DFT results

## LiAgPb2Cl6 (R3)
PBEsol results
shear modulus (VRH average): 6.21 GPa
E_VRH: 17.26 GPa
elastic constant C11: 38.65 GPa
elastic constant C12: 28.03 GPa
elastic constant C13: 20.79 GPa

## MgLuCuP2 (P3m1)
PBEsol results
shear modulus (VRH average): 46.69 GPa
E_VRH: 114.9 GPa
elastic constant C11: 179.3 GPa
elastic constant C12: 52.35 GPa
elastic constant C13: 46.30 GPa
elastic constant C33: 67.89 GPa

## Mg2Hf3GeO10 (Cm)
MACE-MPA-0 (machine-learned potential) results
shear modulus (VRH average): 61.24 GPa
E_VRH: 159.0 GPa
maximum zone-centre vibrational frequency of the computational cell: 695.5 cm^-1
ΔH_mix relative to MgGe2O5 (Cmcm) and MgHf2O5 (Cmcm): 28.46 meV atom⁻¹
Poisson's ratio (Hill): 0.298
longitudinal sound speed in the polycrystalline material: 5.712 km s⁻¹

## MgLi2SiSe4 (Pmn21)
PBEsol results
shear modulus (VRH average): 12.96 GPa
E_VRH: 34.68 GPa
Poisson's ratio (Hill): 0.338
longitudinal sound speed in the polycrystalline material: 3.941 km s⁻¹
transverse wave speed cT in a polycrystalline solid: 1.949 km s⁻¹

## Cs2RbWO3F3 (R3)
PBEsol results
shear modulus (VRH average): 14.53 GPa
E_VRH: 38.22 GPa
elastic constant C11: 53.35 GPa
elastic constant C12: 22.85 GPa
elastic constant C13: 27.82 GPa
elastic constant C33: 46.64 GPa

## Mg2GeO4 (I-42d)
SevenNet-0 (machine-learned potential) results
shear modulus (VRH average): 37.91 GPa
E_VRH: 99.91 GPa
elastic constant C11: 115.3 GPa
elastic constant C12: 78.30 GPa
elastic constant C13: 74.37 GPa
elastic constant C33: 141.1 GPa
expt.: Mg2GeO4 (spinel, Fd-3m): shear modulus 110 GPa (single crystal, 298 K)

## Zr8LiPdAg2 (I4/mmm)
PET-OMat-S (machine-learned potential) results
shear modulus (VRH average): 35.25 GPa
E_VRH: 93.41 GPa
maximum zone-centre vibrational frequency of the computational cell: 379.4 cm^-1
ΔH_mix relative to Zr4PdAg (P4/mmm) and Zr4LiAg (P4/mmm): -8.846 meV atom⁻¹
Poisson's ratio (Hill): 0.325
longitudinal sound speed in the polycrystalline material: 4.408 km s⁻¹

## CdZn3S2Te2 (R3m)
PBEsol results
shear modulus (VRH average): 21.69 GPa
E_VRH: 57.53 GPa
elastic constant C11: 84.92 GPa
elastic constant C12: 37.55 GPa
elastic constant C13: 35.98 GPa
elastic constant C33: 111.2 GPa

## BaCaAg2As2 (P-3m1)
optB88-vdW results
shear modulus (VRH average): 28.55 GPa
E_VRH: 72.15 GPa
elastic constant C11: 112.4 GPa
elastic constant C12: 44.74 GPa
elastic constant C13: 25.61 GPa
elastic constant C33: 64.96 GPa

## Y3Fe2Zn (P4/mmm)
HSE06 results
remark: doubtful
shear modulus (VRH average): 40.60 GPa
E_VRH: 99.33 GPa
elastic constant C11: 97.90 GPa
elastic constant C12: 45.04 GPa
elastic constant C13: 38.04 GPa
elastic constant C33: 100.7 GPa

## InGa5P5As (P3m1)
PET-OMat-S+D3(BJ) (machine-learned potential) results
shear modulus (VRH average): 42.38 GPa
E_VRH: 107.0 GPa
elastic constant C11: 138.5 GPa
elastic constant C12: 46.32 GPa
elastic constant C13: 38.19 GPa
elastic constant C33: 155.4 GPa

## La2Y4SnSiC2 (I4/mmm)
PET-MAD-S 1.6 (machine-learned potential) results
shear modulus (VRH average): 54.20 GPa
E_VRH: 131.3 GPa
maximum zone-centre vibrational frequency of the computational cell: 484.0 cm^-1
Poisson's ratio (Hill): 0.212
longitudinal sound speed in the polycrystalline material: 5.200 km s⁻¹
transverse wave speed cT in a polycrystalline solid: 3.145 km s⁻¹

## BaSI (Immm)
PET-MAD-S 1.6 (machine-learned potential) results
shear modulus (VRH average): 8.30 GPa
E_VRH: 21.66 GPa
Poisson's ratio (Hill): 0.304
longitudinal sound speed in the polycrystalline material: 2.684 km s⁻¹
transverse wave speed cT in a polycrystalline solid: 1.424 km s⁻¹
ΘD (elastic): 138.5 K

## Ru2Cu3 (I4/mmm)
MACE-MPA-0 (machine-learned potential) results
shear modulus (VRH average): 58.09 GPa
E_VRH: 157.4 GPa
elastic constant C11: 252.3 GPa
elastic constant C12: 162.9 GPa
elastic constant C13: 148.7 GPa
elastic constant C33: 214.2 GPa

## Sr2SeH2 (I4/mmm)
MACE-MPA-0 (machine-learned potential) results
shear modulus (VRH average): 23.06 GPa
E_VRH: 56.51 GPa
elastic constant C11: 97.50 GPa
elastic constant C12: 3.89 GPa
elastic constant C13: 11.28 GPa
elastic constant C33: 64.28 GPa

## TiMo5Sb2 (P-4m2)
MACE-MPA-0 (machine-learned potential) results
shear modulus (VRH average): 60.76 GPa
E_VRH: 166.8 GPa
elastic constant C11: 343.2 GPa
elastic constant C12: 162.5 GPa
elastic constant C13: 153.0 GPa
elastic constant C33: 340.0 GPa

## Gd2Ni2Si5Ge (Amm2)
PET-OMat-S (machine-learned potential) results
shear modulus (VRH average): 43.62 GPa
E_VRH: 114.9 GPa
Poisson's ratio (Hill): 0.317
longitudinal sound speed in the polycrystalline material: 5.003 km s⁻¹
transverse wave speed cT in a polycrystalline solid: 2.590 km s⁻¹
ΘD (elastic): 339.3 K

## Li2GeTe3 (Imm2)
PET-OMat-S (machine-learned potential) results
remark: doubtful: the cell is unstable against strain in DFT
shear modulus (VRH average): 7.10 GPa
E_VRH: 19.26 GPa
Poisson's ratio (Hill): 0.355
longitudinal sound speed in the polycrystalline material: 2.752 km s⁻¹
transverse wave speed cT in a polycrystalline solid: 1.303 km s⁻¹
ΘD (elastic): 138.9 K

## LaNi2BiC (Cmcm)
MACE-MPA-0 (machine-learned potential) results
shear modulus (VRH average): 27.81 GPa
E_VRH: 74.01 GPa
Poisson's ratio (Hill): 0.331
longitudinal sound speed in the polycrystalline material: 3.578 km s⁻¹
transverse wave speed cT in a polycrystalline solid: 1.799 km s⁻¹
ΘD (elastic): 227.3 K

## Al4As3Sb (R3m)
MACE-MPA-0 (machine-learned potential) results
shear modulus (VRH average): 30.71 GPa
E_VRH: 80.61 GPa
elastic constant C11: 118.5 GPa
elastic constant C12: 49.57 GPa
elastic constant C13: 44.90 GPa
elastic constant C33: 129.7 GPa

## In3Al2AsSb4 (R3m)
PBEsol results
shear modulus (VRH average): 23.74 GPa
E_VRH: 61.29 GPa
elastic constant C11: 84.34 GPa
elastic constant C12: 34.09 GPa
elastic constant C13: 27.59 GPa
elastic constant C33: 92.20 GPa

## GaAl2As3 (Pmn21)
PET-OMat-S (machine-learned potential) results
shear modulus (VRH average): 39.73 GPa
E_VRH: 98.80 GPa
Poisson's ratio (Hill): 0.243
estimated Vickers hardness (empirical correlation): 5.999 GPa
longitudinal sound speed in the polycrystalline material: 5.358 km s⁻¹
transverse wave speed cT in a polycrystalline solid: 3.120 km s⁻¹

## MgSe (Pmmn)
PBEsol results
shear modulus (VRH average): 11.02 GPa
E_VRH: 29.69 GPa
Poisson's ratio (Hill): 0.347
longitudinal sound speed in the polycrystalline material: 3.931 km s⁻¹
transverse wave speed cT in a polycrystalline solid: 1.901 km s⁻¹

## KBa2SbO (P4/mmm)
PBEsol results
shear modulus (VRH average): 27.21 GPa
E_VRH: 66.68 GPa
elastic constant C11: 78.23 GPa
elastic constant C12: 29.78 GPa
elastic constant C13: 17.42 GPa